Computed values

K3TaSe2S2 (space group Fmm2); r2SCAN+rVV10; distance between the nearest tantalum and sulfur atoms: 2.26 Å; distance between the nearest tantalum and selenium atoms: 2.43 Å; distance between the nearest potassium and sulfur atoms: 3.13 Å
Na2AcIrO6 (space group P21/c, No. 14); r2SCAN; distance between the nearest iridium and oxygen atoms: 1.87 Å; distance between the nearest sodium and oxygen atoms: 2.33 Å; distance between the nearest actinium and oxygen atoms: 2.41 Å
Ti4Mo5 (space group C2/m, No. 12); r2SCAN; nearest-neighbour spacing d(Mo–Mo): 2.58 Å; distance between the nearest titanium and molybdenum atoms: 2.68 Å
C4H17B11 (space group P21/m, No. 11); r2SCAN+rVV10; distance between the nearest carbon and hydrogen atoms: 1.09 Å; distance between the nearest hydrogen and boron atoms: 1.18 Å; nearest-neighbour spacing d(C–C): 1.43 Å
Ag3Cd2GeO6 (space group C2/m, No. 12); r2SCAN; distance between the nearest germanium and oxygen atoms: 1.91 Å; distance between the nearest silver and oxygen atoms: 2.04 Å; distance between the nearest cadmium and oxygen atoms: 2.28 Å
Cs2CaThTe4 (space group P2/m, No. 10); r2SCAN+rVV10; distance between the nearest thorium and tellurium atoms: 3.11 Å; distance between the nearest calcium and tellurium atoms: 3.21 Å; distance between the nearest cesium and tellurium atoms: 3.76 Å
KLa(NH2)4 (space group C2/c); r2SCAN; distance between the nearest nitrogen and hydrogen atoms: 1.02 Å; distance between the nearest lanthanum and nitrogen atoms: 2.49 Å; distance between the nearest potassium and nitrogen atoms: 2.89 Å
Sc2TiSnC (space group P4/mmm); r2SCAN; distance between the nearest titanium and carbon atoms: 2.13 Å; distance between the nearest scandium and carbon atoms: 2.26 Å; distance between the nearest scandium and tin atoms: 3.11 Å
La2RhIr (space group Amm2, No. 38); r2SCAN; distance between the nearest rhodium and iridium atoms: 2.86 Å; distance between the nearest lanthanum and iridium atoms: 2.96 Å; distance between the nearest lanthanum and rhodium atoms: 2.96 Å
Au2Zn3 (space group Fdd2); r2SCAN; distance between the nearest gold and zinc atoms: 2.64 Å
Tb3NiGe2 (space group Pnma, No. 62); r2SCAN; distance between the nearest nickel and germanium atoms: 2.50 Å; distance between the nearest terbium and nickel atoms: 2.81 Å
Hg3Se2F2 (space group I213); r2SCAN; distance between the nearest mercury and selenium atoms: 2.51 Å; distance between the nearest mercury and fluorine atoms: 2.58 Å
RbBi3O4Br2 (space group Amm2, No. 38); r2SCAN; distance between the nearest bismuth and oxygen atoms: 2.19 Å; distance between the nearest rubidium and oxygen atoms: 2.83 Å; distance between the nearest rubidium and bromine atoms: 3.36 Å; distance between the nearest bismuth and bromine atoms: 3.40 Å
ScHf3Ti2 (space group P-62m, No. 189); r2SCAN; distance between the nearest hafnium and titanium atoms: 3.03 Å; distance between the nearest scandium and hafnium atoms: 3.10 Å
Ba2Pd3Si5 (space group Ibam, No. 72); r2SCAN; nearest-neighbour spacing d(Si–Si): 2.48 Å; distance between the nearest palladium and silicon atoms: 2.49 Å; distance between the nearest barium and silicon atoms: 3.35 Å
Ca2NiRhSb2 (space group Ibam, No. 72); r2SCAN; distance between the nearest nickel and antimony atoms: 2.60 Å; distance between the nearest rhodium and antimony atoms: 2.70 Å; distance between the nearest calcium and rhodium atoms: 3.04 Å
La4InC (space group Cmcm, No. 63); r2SCAN; distance between the nearest lanthanum and carbon atoms: 2.46 Å; distance between the nearest lanthanum and indium atoms: 3.55 Å
NiAuSe2 (space group R-3m); r2SCAN; distance between the nearest gold and selenium atoms: 2.42 Å; distance between the nearest nickel and selenium atoms: 2.43 Å
NaCaGdF6 (space group P3); r2SCAN; distance between the nearest sodium and fluorine atoms: 2.29 Å; distance between the nearest gadolinium and fluorine atoms: 2.31 Å; distance between the nearest calcium and fluorine atoms: 2.37 Å
GdHS (space group P-6m2, No. 187); r2SCAN; distance between the nearest gadolinium and hydrogen atoms: 2.19 Å; distance between the nearest gadolinium and sulfur atoms: 2.89 Å
C24H18Cl4Mn2N12 (space group P-1, No. 2); r2SCAN+rVV10; distance between the nearest carbon and hydrogen atoms: 1.08 Å; distance between the nearest carbon and nitrogen atoms: 1.32 Å; distance between the nearest manganese and nitrogen atoms: 2.23 Å; distance between the nearest manganese and chlorine atoms: 2.39 Å
C16H16N2O2 (space group P-1); r2SCAN+rVV10; distance between the nearest carbon and hydrogen atoms: 1.08 Å; distance between the nearest carbon and nitrogen atoms: 1.29 Å; distance between the nearest carbon and oxygen atoms: 1.35 Å; nearest-neighbour spacing d(C–C): 1.38 Å
Sr3AuGe3 (space group C2/m, No. 12); r2SCAN; nearest-neighbour spacing d(Ge–Ge): 2.45 Å; distance between the nearest gold and germanium atoms: 2.65 Å; distance between the nearest strontium and germanium atoms: 3.19 Å
Ba3SrMg2 (space group P4mm); r2SCAN; distance between the nearest strontium and magnesium atoms: 3.65 Å; distance between the nearest barium and magnesium atoms: 3.75 Å
HfZn3 (space group Pm-3m, No. 221); r2SCAN; distance between the nearest hafnium and zinc atoms: 2.83 Å
LaHfNi10 (space group Pmmm); r2SCAN; nearest-neighbour spacing d(Ni–Ni): 2.33 Å; distance between the nearest hafnium and nickel atoms: 2.66 Å; distance between the nearest lanthanum and nickel atoms: 2.85 Å
CsTiSnBr6 (space group C2, No. 5); r2SCAN+U+rVV10; distance between the nearest titanium and bromine atoms: 2.55 Å; distance between the nearest tin and bromine atoms: 2.82 Å; distance between the nearest cesium and bromine atoms: 3.51 Å
AgBi2CuO2Se2 (space group P-4m2, No. 115); r2SCAN; distance between the nearest bismuth and oxygen atoms: 2.33 Å; distance between the nearest silver and selenium atoms: 2.65 Å; distance between the nearest copper and selenium atoms: 2.65 Å
RbLiPuCl5 (space group C2/c, No. 15); r2SCAN+rVV10; distance between the nearest lithium and chlorine atoms: 2.35 Å; distance between the nearest plutonium and chlorine atoms: 2.71 Å; distance between the nearest rubidium and chlorine atoms: 3.19 Å
RbNaNpF6 (space group P-31c); r2SCAN; distance between the nearest neptunium and fluorine atoms: 2.17 Å; distance between the nearest sodium and fluorine atoms: 2.31 Å; distance between the nearest rubidium and fluorine atoms: 2.83 Å
Cs2Y2NpSe6 (space group C2/m); r2SCAN+rVV10; distance between the nearest neptunium and selenium atoms: 2.83 Å; distance between the nearest yttrium and selenium atoms: 2.87 Å; distance between the nearest cesium and selenium atoms: 3.59 Å
Tl5BiF8 (space group R-3m, No. 166); r2SCAN; distance between the nearest bismuth and fluorine atoms: 2.28 Å; distance between the nearest thallium and fluorine atoms: 2.42 Å